Computed values

When a 2D sheet of rhombohedral graphite (C) (4 layers) is calculated with non-SCC DFTB+LJ (tight binding) (remark: doubtful: it includes the strain energy of another functional's geometry), the cleaving energy is 0.63 J/m2.
We ran PBE on θ-TaN(11-20) (13.3 Å film) and found that its E_surf is 3.10 J/m2.
When neutral antisite Cd on the Pd sublattice (Cd_Pd) in La2Pd2Cd in P4/mbm (30-atom cell, from the pure elements) is calculated with revPBE (remark: doubtful: it includes the strain energy of another functional's geometry), the defect formation energy is 1.77 eV.
When the (110) surface of WMn2Sn in Fm-3m (6.5 Å film) is calculated with PBE (remark: doubtful), the mean NN distance is 2.558 Å, the separation of the film's two opposite outermost atomic planes is 5.095 Å and the shortest nearest-neighbor distance is 2.523 Å.